First-principles data

When the reaction Co(C5H5)* + H2 → CoH(C5H5)* + H* (with that H on an atom that held the fragment) on a-Al2O3/O-Co(C5H5)* with 7.2 OH nm⁻², formed via O-H* + CoCp2 → O-Co(C5H5)* + CpH (surface cell area 1.11 nm²) is calculated with HSE06-D3(BJ)//r2SCAN+rVV10 (remark: not checked against measurements; its electronic state is in doubt; one patch of a glass that a learned potential made; the precursor's own reaction is doubtful; the product is barely a minimum; the reference surface isn't in its lowest form; the slab has a lower form), the energy of the adsorbed products relative to the separated reactants is 0.30 eV.
We ran ωB97M-V//r2SCAN+rVV10 on the reaction Mo(NMe2)3* + H2 → MoH(NMe2)2* + HNMe2 (with further changes of bonds) on hydroxylated monoclinic ZrO2(-111), with 4.5 bridging OH per nm², carrying the product of O-H* + Mo(NMe2)4 → O-Mo(NMe2)3* + HNMe2 (surface cell area 1.33 nm²) (remark: not checked against measurements; a barrierless path may exist; a bond of the adsorbed molecule is much longer than in the gas; includes a rearrangement of the surface; the precursor's own reaction is doubtful) and found that its barrier height measured from the adsorbed state is 0.72 eV.
We ran transition-state theory on rev-vdW-DF2//r2SCAN+rVV10 on the reaction O-H* + NiCp2 → O-Ni(C5H5)* + CpH (NiCp2 = bis(cyclopentadienyl)nickel) at a full inhibitor layer of (dimethylamino)trimethylsilane (bound by SiMe3(NMe2) + H* → SiC3H9* + C2H7N; 2.8 per nm²) on amorphous SiO2 with 4.1 OH per nm² (1.45 nm² cell, gas at 10 Pa) (remark: not checked against measurements; one patch of a glass that a learned potential made; the slab has a lower form; with estimated vibrations) and found that its base-10 logarithm of the per-site net rate in s⁻¹ at 150 °C, assuming no competing reactions is -28.7, its base-10 logarithm of the per-site net rate in s⁻¹ at 250 °C, assuming no competing reactions is -23.2 and its base-10 logarithm of the per-site net rate in s⁻¹ at 350 °C, assuming no competing reactions is -19.5.
We ran transition-state theory on r2SCAN+rVV10 on the reaction O-H* + Ru(EtCp)2 → O-Ru(EtCp)* + EtCpH (Ru(EtCp)2 = bis(ethylcyclopentadienyl)ruthenium) at a full inhibitor layer of pyridine (bound by pyridine → pyridine*; 1.9 per nm²), less one molecule per cell, on disordered RuO2 layer on Ru(0001), with 3.8 OH per nm² (a model of ruthenium's native oxide) (1.57 nm² supercell, gas pressure 10 Pa) (remark: not checked against measurements; one patch of a glass that a learned potential made; with estimated vibrations) and found that its base-10 logarithm of the per-site net rate in s⁻¹ at 150 °C, assuming no competing reactions is -10.8, its base-10 logarithm of the per-site net rate in s⁻¹ at 250 °C, assuming no competing reactions is -6.7 and its base-10 logarithm of the per-site net rate in s⁻¹ at 350 °C, assuming no competing reactions is -5.2.